Computed values

According to r²SCAN, a neutral Mo-on-Al antisite (next to 8 Al, 1 Mo and 3 Ti) in TiMoAl6 in C2/m (24-atom cell, from the pure elements) has an energy of formation of 1.4 eV. According to LDA, the (0001) surface plane of rhombohedral Al2S3 in R-3c, #167 (5.4 Å thin film) has a CBM depth below vacuum of 4.2 eV.